Q: What does r²SCAN give for TiGe2O6 (C2/c)?
A: The shear modulus is 54 GPa and the Young's modulus is 137 GPa.

Q: What does r2SCAN+rVV10 give for YSnS2I (Pnma)?
A: The shear modulus is 11 GPa and the Young's modulus is 28 GPa.

Q: What does r²SCAN give for Mn5Ge3 (P6_3/mcm)?
A: The shear modulus is 61 GPa and the Young's modulus is 153 GPa.

Task: estimate the r²SCAN result for HfTaMn4 (P-6m2).
Answer: shear modulus 107 GPa and Young's modulus 240 GPa